DFT results

GGA-PBEsol gives tetragonal Y2CoAg (P4/mmm, #123) a length of lattice vector a of 3.355 angstrom and a c lattice constant of 7.272 angstrom.
GGA-PBEsol gives hexagonal MnB2 (manganese diboride) (P6/mmm, #191) a length of lattice vector a of 2.987 angstrom and a c lattice constant of 2.882 angstrom. When MnB2 (P6/mmm) is measured, a = 3.009, c = 3.037 Å (hexagonal).
HSE gives a Hf substitutional on Ca in K2NiF4-type C2S (I4/mmm, #139) (substitution level 1/10) a length of lattice vector a of 3.568 angstrom, a c lattice constant of 11.63 angstrom, an average distance from the dopant site to its 9 nearest neighbors of 2.497 angstrom and a volumetric strain based on volume per atom of 0.173 %.
r²SCAN gives Ti substituting for Nb (next to 2 Au and 12 Nb) in Nb3Au2 (I4/mmm) (1 in 15) a length of lattice vector a of 3.397 angstrom, a c lattice constant of 15.29 angstrom, an average distance from the dopant site to its 14 nearest neighbors of 3.030 angstrom and a volumetric strain based on volume per atom of -0.277 %.
HSE predicts that F substituting for O (site 1 of 4) in KLa2TaO6 (C2/m) (1 in 24) has a length of lattice vector a of 12.76 angstrom, a length of lattice vector b of 5.794 angstrom, a c lattice constant of 8.884 angstrom, an average distance from the dopant site to its 4 nearest neighbors of 2.529 angstrom and a volumetric strain based on volume per atom of -0.007 %.
r²SCAN gives Hg substituting for Al (next to 3 Al and 8 Cu) in eta2-AlCu (C2/m) (10% Hg) a length of lattice vector a of 12.09 angstrom, a length of lattice vector b of 4.127 angstrom, a c lattice constant of 6.872 angstrom, an average distance from the dopant site to its 11 nearest neighbors of 2.757 angstrom and a volumetric strain based on volume per atom of 2.501 %.
r²SCAN predicts that rhombohedral CaLa2CoO6 (R-3, #148) has a length of lattice vector a of 5.747 angstrom and a c lattice constant of 13.35 angstrom.
GGA-PBEsol predicts that monoclinic Zr2PtNiGe4 (Pm, #6) has a length of lattice vector a of 5.621 angstrom, a length of lattice vector b of 3.792 angstrom and a c lattice constant of 6.380 angstrom.
r²SCAN gives rhombohedral MgZn7O8 (R3m, #160) a length of lattice vector a of 3.221 angstrom and a c lattice constant of 63.02 angstrom.
r²SCAN gives a S substitutional on N in rhombohedral HfTi3C2N2 (R-3m, #166) (substitution level 1/8) a length of lattice vector a of 3.127 angstrom, a c lattice constant of 30.48 angstrom, an average distance from the dopant site to its 6 nearest neighbors of 2.360 angstrom and a volumetric strain based on volume per atom of 3.383 %.
r²SCAN gives tetragonal Zr2RhPt3Si4 (P-4m2, #115) a length of lattice vector a of 3.865 angstrom and a c lattice constant of 10.65 angstrom.
r²SCAN gives a Ta substitutional on Ca in tetragonal Ca6YSe8 (I4/mmm, #139) (substitution level 1/12) a length of lattice vector a of 8.262 angstrom, a c lattice constant of 11.78 angstrom, an average distance from the dopant site to its 6 nearest neighbors of 2.675 angstrom and a volumetric strain based on volume per atom of -2.861 %.
r²SCAN predicts that tetragonal W2Mn4GeSi (P4/mmm, #123) has a length of lattice vector a of 4.170 angstrom, a c lattice constant of 5.643 angstrom, a ρ of 11.65 g/cm³, a mean distance to the closest neighbouring atom of 2.508 angstrom and a mean bond length at the Mn site for 14-fold coordination of 2.684 angstrom.
r²SCAN predicts that Ge3C (R-3m) has a length of lattice vector a of 3.641 angstrom, a c lattice constant of 36.13 angstrom, a ρ of 5.522 g/cm³, a mean distance to the closest neighbouring atom of 2.124 angstrom and a minimum atomic pair distance r_min of 1.990 angstrom.
r²SCAN predicts that In2PAs (P4/mmm) has a length of lattice vector a of 3.956 angstrom, a c lattice constant of 5.590 angstrom, a ρ of 6.369 g/cm³, a mean distance to the closest neighbouring atom of 2.795 angstrom and a minimum atomic pair distance r_min of 2.795 angstrom.
r²SCAN predicts that tetragonal HfAgGe2 (P4/nmm, #129) has a length of lattice vector a of 3.842 angstrom, a c lattice constant of 9.616 angstrom, a ρ of 10.10 g/cm³, a mean distance to the closest neighbouring atom of 2.748 angstrom and a minimum atomic pair distance r_min of 2.716 angstrom.
r²SCAN gives a Tl substitutional on Hg (2-fold site) in monoclinic Hg3PI3 (Pm, #6) (substitution level 1/12) a length of lattice vector a of 7.554 angstrom, a length of lattice vector b of 4.551 angstrom, a c lattice constant of 7.483 angstrom, a mean dopant–nearest-neighbour distance of 2.839 angstrom and a volumetric strain based on volume per atom of 0.370 %.
r²SCAN predicts that Ti substituting for Cr (site 1 of 3) in W5Cr3N8 (P3m1) (8.33% Ti) has a length of lattice vector a of 2.979 angstrom, a c lattice constant of 23.58 angstrom, an average distance from the dopant site to its 4 nearest neighbors of 1.903 angstrom and a volumetric strain based on volume per atom of 0.401 %.
r²SCAN predicts that Au substituting for Ag in Y4Ag (I4/m) (1 in 5) has a length of lattice vector a of 8.937 angstrom, a c lattice constant of 3.684 angstrom, an average distance from the dopant site to its 8 nearest neighbors of 3.082 angstrom and a volumetric strain based on volume per atom of -0.263 %.
r²SCAN predicts that Bi substituting for Sb in Ba3SbO6 (R-3) (1 in 4) has a length of lattice vector a of 6.416 angstrom, a c lattice constant of 14.93 angstrom, an average distance from the dopant site to its 6 nearest neighbors of 2.099 angstrom and a volumetric strain based on volume per atom of 1.307 %.
HSE predicts that Cd4ZnS5 (I-4) has a length of lattice vector a of 9.155 angstrom, a c lattice constant of 5.799 angstrom, a ρ of 4.614 g/cm³, a mean distance to the closest neighbouring atom of 2.452 angstrom and a mean bond length at the S site for 4-fold coordination of 2.511 angstrom.
r²SCAN predicts that Zn substituting for Au in RhPt6Au (P4/mmm) (1 in 4) has a length of lattice vector a of 3.946 angstrom, a c lattice constant of 7.847 angstrom, an average distance from the dopant site to its 12 nearest neighbors of 2.766 angstrom and a volumetric strain based on volume per atom of -0.806 %.
r²SCAN predicts that a Sn substitutional on P in hexagonal BaAuP (P6_3/mmc, #194) (12.5% Sn doping) has a length of lattice vector a of 4.455 angstrom, a c lattice constant of 9.269 angstrom, an average distance from the dopant site to its 3 nearest neighbors of 2.706 angstrom and a volumetric strain based on volume per atom of 2.973 %.
HSE predicts that cubic Fr2TlRhF6 (Fm-3m, #225) has a length of lattice vector a of 9.400 angstrom, a ρ of 6.937 g/cm³, a mean distance to the closest neighbouring atom of 2.331 angstrom and a minimum atomic pair distance r_min of 1.987 angstrom.